Crystal	Case	Method	Remark	Result
clean NiAl(110)	ordered monolayer of the phosphonic acid C6H7O3P (R-PO(OH)2 → RPO3H* + ½ H2, R = phenyl), 3.46 molecules per nm², 2 per cell	r2SCAN+rVV10 on rev-vdW-DF2 geometries	this kind of calculation missed its lab check; such changes were mostly too negative	work-function modification Δϕ due to the coating -2.00 eV
β-Si3N4(0001) with 6.0 OH and 6.0 NH per nm²	ordered monolayer of the aminosilane C11H19NSi (O-H* + R-SiMe2(NMe2) → O-SiMe2R* + HNMe2, R = benzyl), 2 molecules per nm², 1 per cell	BEEF-vdW on rev-vdW-DF2 geometries	this kind of calculation missed its lab check; such changes were mostly too negative	coating-induced vacuum level shift without band bending -0.93 eV
bare W(110)	ordered monolayer of the phosphonic acid C6H7O3P (R-PO(OH)2 → RPO3H* + ½ H2, R = phenyl), 4.04 molecules per nm², 2 per cell	optB88-vdW on rev-vdW-DF2 geometries	this kind of calculation missed its lab check; such changes were mostly too negative; noisy by about 0.05 eV; a ring has leant over, and binds through its carbons; a proton has passed between the heads, so the equation gives their average form	work-function modification Δϕ due to the coating -0.48 eV
pristine (111) facet of Al	ordered monolayer of the thiol C6H5F9S (R-SH → RS* + ½ H2, R = 1H,1H,2H,2H-perfluorohexyl), 3.63 molecules per nm², 1 per cell	optB88-vdW on rev-vdW-DF2 geometries	this kind of calculation missed its lab check; such changes were mostly too negative; noisy by about 0.05 eV; a thicker slab binds a little more weakly	work-function modification Δϕ due to the coating 0.87 eV
bare tetragonal SrTiO3(001), TiO2-ended	ordered monolayer of the sulfonic acid C4H10O3S (R-SO3H → RSO3* + H*, R = butyl, H* on a surface anion), 3.3 molecules per nm², 1 per cell	optB88-vdW on rev-vdW-DF2 geometries	this kind of calculation missed its lab check; such changes were mostly too negative	coating-induced vacuum level shift without band bending 0.58 eV
bare Ni(111)	ordered monolayer of the thiol C11H24S (R-SH → RS* + ½ H2, R = undecyl), 4.81 molecules per nm², 1 per cell	optB88-vdW on rev-vdW-DF2 geometries	this kind of calculation missed its lab check; such changes were mostly too negative; noisy by about 0.05 eV	work-function modification Δϕ due to the coating -1.75 eV
clean TiN(100)	ordered monolayer of the alkyne C8H6 (R-C≡CH → RCC* + ½ H2, R = phenyl), 3.2 molecules per nm², 2 per cell	optB88-vdW on rev-vdW-DF2 geometries	this kind of calculation missed its lab check; such changes were mostly too negative; noisy by about 0.05 eV	work-function modification Δϕ due to the coating 0.97 eV
bare monoclinic ZrO2(-111)	ordered monolayer of the carboxylic acid C13H23F3O2 (R-COOH → RCOO* + H*, R = 12,12,12-trifluorododecyl, H* on a surface anion), 2.25 molecules per nm², 1 per cell	rev-vdW-DF2	this kind of calculation missed its lab check; such changes were mostly too negative	coating-induced vacuum level shift without band bending -0.88 eV
clean TiC(100)	ordered monolayer of the carboxylic acid C7H6O2 (R-COOH → RCOO* + ½ H2, R = phenyl), 3.06 molecules per nm², 2 per cell	r2SCAN+rVV10 on rev-vdW-DF2 geometries	this kind of calculation missed its lab check; such changes were mostly too negative	work-function modification Δϕ due to the coating -0.73 eV
pristine (111) facet of Pt	ordered monolayer of the carboxylic acid C12H25NO2 (R-COOH → RCOO* + ½ H2, R = 11-aminoundecyl), 4.28 molecules per nm², 2 per cell	BEEF-vdW on rev-vdW-DF2 geometries	this kind of calculation missed its lab check; such changes were mostly too negative	work-function modification Δϕ due to the coating -2.53 eV
clean β-Ga2O3 (010) surface	ordered monolayer of the carboxylic acid C5H10O2 (R-COOH → RCOO* + H*, R = butyl, H* on a surface anion), 2.91 molecules per nm², 2 per cell	rev-vdW-DF2	this kind of calculation missed its lab check; such changes were mostly too negative	coating-induced vacuum level shift without band bending -1.69 eV
clean AlN(10-10)	ordered monolayer of the amine C6H7N (R-NH2 → RNH2*, R = phenyl), 3.24 molecules per nm², 1 per cell	rev-vdW-DF2	this kind of calculation missed its lab check; such changes were mostly too negative; protons moved, so the layer isn't quite the equation's product	coating-induced vacuum level shift without band bending -0.81 eV
clean RuAl(110)	ordered monolayer of the phosphonic acid C12H24F3O3P (R-PO(OH)2 → RPO3H* + ½ H2, R = 12,12,12-trifluorododecyl), 3.19 molecules per nm², 2 per cell	optB88-vdW on rev-vdW-DF2 geometries	this kind of calculation missed its lab check; r2SCAN+rVV10's magnetism here may be an artefact; such changes were mostly too negative; noisy by about 0.05 eV	work-function modification Δϕ due to the coating -0.74 eV
bare rutile GeO2(110)	ordered monolayer of the thiol C18H38S (R-SH → RS* + H*, R = octadecyl, H* on a surface anion), 2.8 molecules per nm², 1 per cell	r2SCAN+rVV10 on rev-vdW-DF2 geometries	this kind of calculation missed its lab check; sensitive to the slab's thickness; such changes were mostly too negative	coating-induced vacuum level shift without band bending -1.76 eV
bare GaN(10-10)	ordered monolayer of the phosphonic acid C4H11O3P (R-PO(OH)2 → RPO3H* + H*, R = butyl, H* on a surface anion), 2.43 molecules per nm², 2 per cell	optB88-vdW on rev-vdW-DF2 geometries	this kind of calculation missed its lab check; such changes were mostly too negative; protons moved, so the layer isn't quite the equation's product	coating-induced vacuum level shift without band bending 0.52 eV
hydroxylated monoclinic HfO2(001) with 7.6 bridging OH per nm²	ordered monolayer of the aminosilane C16H37NSi (O-H* + R-SiMe2(NMe2) → O-SiMe2R* + HNMe2, R = dodecyl), 2.53 molecules per nm², 2 per cell	r2SCAN+rVV10 on rev-vdW-DF2 geometries	this kind of calculation missed its lab check; such changes were mostly too negative	coating-induced vacuum level shift without band bending -0.32 eV